1. ZrRuNiIn (#216), (110) facet, 6.7 Å thick: r²SCAN surface formation energy 1.65 J m⁻²
2. CaAu2AgAl2 (P-3m1), (11-20) surface, 11.1 Å film: PBEsol surface formation energy 1.12 J m⁻²
3. Ca2ScPd3 (#123), (101) facet, 9.6 Å thick: r2SCAN+SOC surface formation energy 1.25 J m⁻²
4. MnIr4 (I4/m), (110) surface, 12.7 Å film: r²SCAN (remark: not the ground state) surface formation energy 3.22 J m⁻²